According to r2SCAN, Si: silicon with 1 C, 1 F and 1 H added, and 3 Si removed, in charge state −1, structure c1e976 has an energy from the start of -0.57 eV.